Simulation summary

When CaVCrB₆ (Imm2, #44) is calculated with MACE-MPA-0 (machine-learned potential), the volume is 9.5 Å³/atom.
When Y₃In₄ (R3̄, #148) is calculated with LDA, the density of states within about 0.4 eV of the Fermi level is 0.668 states/eV per atom.
We ran GGA-PBEsol on the (110) facet of Rb₂AgNiF₆ (Fm3̄m, #225) (8.9 Å thick layer) and found that its density of states within about 0.2 eV of the Fermi level is 0.114 states/eV per atom, its spin polarisation near the Fermi level is 95.18 % and its largest spin moment on one atom is 0.873 μB.
We ran LDA on N substituting for O (site 3 of 4) in MgZn3O4 (Pmc21) (1 in 16) and found that its net spin moment of the cell is 1 μB and its largest spin moment on one atom is 0.615 μB.
When NbS₂H (R3m, #160) is calculated with LDA, the hole mass (harmonic mean over directions) is 0.837 m_e, the shear modulus (Hill average) is 43.71 GPa, the Young's modulus (Hill average) is 107.1 GPa, the elastic constant C11 is 254.8 GPa and the elastic constant C12 is 81.15 GPa.
We ran HSE06 on Sn substituting for As in MgHgSi2As4 (I-4) (1 in 20) and found that its theoretical widest gap near the Fermi level is 0.765 eV and its theoretical gap between filled and empty levels is 0.000 eV.
We ran r²SCAN on the (010) facet of Ta₂Se₃ (P2₁/m, #11) (8.4 Å thick layer) and found that its mean distance to the nearest neighbour is 2.519 Å, its distance between the film's outermost nuclei is 7.928 Å and its shortest distance between two atoms is 2.436 Å.
When a substitutional Re impurity at the vanadium site (Re_V) (5-fold site) in vanadium pentoxide (P1̄, #2) (site fraction 1/8) is calculated with rVV10, the lattice constant a is 4.173 Å, the lattice constant b is 6.704 Å, the lattice constant c is 6.823 Å, the mean distance from the doped site to its 5 nearest neighbours is 1.883 Å and the change in volume per atom is 0.112 %.